{"compound": "amorphous InGaZnO4", "system": "O vacancy holding two H (charge +1; as H2; the missing O was bonded to 2 In and 1 Ga; nearest metals In at 2.1 Å, Ga at 2.3 Å, In at 3.0 Å, Ga at 3.7 Å and Ga at 3.8 Å)", "method": "r²SCAN", "remark": "not checked against measurements; a learned potential made the glass; it may ionize in a larger cell; this form is never the stable one in HSE06", "standard deviation of the complete electron paramagnetic resonance line shape from hyperfine coupling to indium, gallium and hydrogen nuclei [mT]": 604.1, "standard deviation of the full EPR spectrum due to In, Ga and H hyperfine splittings excluding the largest-contributing nucleus [mT]": 30.6, "spin-density participation ratio normalised to a cell of about 170 atoms": 0.035}
{"compound": "amorphous In-Ga-Zn-O (In:Ga:Zn = 1:1:2)", "system": "O vacancy holding one H (charge 0; with one electron trapped on metals)", "method": "LAK on r²SCAN geometries", "remark": "not checked against measurements; a learned potential made the glass; such forms are almost never the stable ones; most sites may ionize in a larger cell", "standard deviation σ of the entire electron paramagnetic resonance spectrum due to indium, gallium and hydrogen hyperfine splittings, mean of 12 sites [mT]": 328.7, "total In, Ga and H hyperfine broadening of the ESR signal (1σ), lowest of 12 sites [mT]": 16.0, "standard deviation σ of the entire electron paramagnetic resonance spectrum due to indium, gallium and hydrogen hyperfine splittings, largest of 12 sites [mT]": 640.2, "spread in overall ESR rms width from combined In, Ga and H hfs (1σ over 12 sites) [mT]": 218.6}